Calculated properties

When the Ge-Ca pair (Ge_{Zr}–Ca_{Zr}) in monoclinic zirconium(IV) oxide [P21/c, no. 14] (q = -2) is calculated with r2SCAN (remark: such values missed their lab check, which had only other elements), the initial-state Zr 3d binding-energy shift from the perfect crystal (one atom 2.9 Å from the defect's centre) is -0.62 eV and the initial-state Zr 3d binding-energy shift from the perfect crystal (one atom 3.0 Å from the defect's centre) is -0.35 eV.